DFT results

| crystal | symmetry | case | functional | remark | result |
|---|---|---|---|---|---|
| monoclinic HfO2 | - | scandium–vacancy complex (Sc_Hf–V_O), charge +2, spin 1/2, on the O site with 3 Hf at a mean 2.08 Å, about C1 symmetry, nucleus: Hf with 6 O at 2.02 to 2.22 Å, 3.61 Å from the atom with the most spin | PBEsol on HSE06 geometries | - | Voronoi atomic spin population ρ -0.001 electrons |
| 4H-SiC | - | aluminum–beryllium complex (Al_Si–Be_Si), 4H polytype, charge 0, spin 1/2, on the hexagonal site of Si and the quasi-cubic site of Si, about Cs symmetry, nucleus: C with 1 Be at 1.80 Å and 3 Si at 1.87 to 1.89 Å, 3.16 Å from the atom with the most spin | r2SCAN on HSE06 geometries | the ground state is unsure; may be spin-contaminated | Voronoi atomic spin population ρ 0.049 electrons |
| diamond cubic Si | - | boron–selenium complex (B_Si–Se_Si), charge 0, spin 1/2, about Cs symmetry, nucleus: Si with 4 Si at 2.36 Å, 5.85 Å from the atom with the most spin, mean of 4 alike | r2SCAN on HSE06 geometries | probably depends on the cell's size | Voronoi atomic spin population ρ 0.006 electrons |
| theta-Al2O3 | C2/m | Hf on Al's site, charge 0, spin 1/2, on the Al site with 6 O at a mean 1.93 Å, about Cs symmetry, nucleus: Hf with 6 O at 2.04 to 2.25 Å, part of the defect and with the most spin | PBEsol on HSE06 geometries | - | Voronoi atomic spin population ρ 0.365 electrons |
| HfZrO4 | Pc, No. 7 | scandium–strontium complex (Sc_Hf–Sr_Hf), polar orthorhombic phase, Hf and Zr in alternate (001) planes, charge 0, spin 1/2, about C1 symmetry, nucleus: Hf with 7 O at 2.02 to 2.24 Å, 2.1 Å from the atom with the most spin | DD-PBE0 on HSE06 geometries | a lower, rearranged state exists | Voronoi atomic spin population ρ -0.012 electrons |
| hafnon (HfSiO4) | - | fluorine–phosphorus complex (F_O–P_Si), charge +1, spin 1/2, about Cs symmetry, nucleus: Si with 4 O at 1.62 to 1.65 Å, 2.71 Å from the atom with the most spin | HSE06 | this charge is never the stable one | Voronoi atomic spin population ρ 0.022 electrons; s-orbital spin population in the atom's PAW sphere -0.002 electrons; p contribution to the site's PAW-sphere spin magnetisation -0.003 electrons; d-orbital spin population in the atom's PAW sphere 0.002 electrons |
| zinc-blende GaAs | - | gallium–zinc complex (Ga_As–Zn_Ga), charge 0, spin 1/2, about Cs symmetry, nucleus: Ga with 1 Ga at 2.40 Å and 3 As at 2.44 to 2.49 Å, 2.4 Å from the atom with the most spin | DD-PBE0 on HSE06 geometries | probably depends on the cell's size | Voronoi atomic spin population ρ 0.000 electrons |
| C | Fd-3m | Si on C's site next to a vacancy of C, charge -1, spin 1/2, about C2h symmetry, nucleus: C with 3 C at 1.52 to 1.56 Å and 1 Si at 1.95 Å, 2.68 Å from the atom with the most spin, mean of 2 alike | r2SCAN on HSE06 geometries | - | Voronoi atomic spin population ρ -0.003 electrons |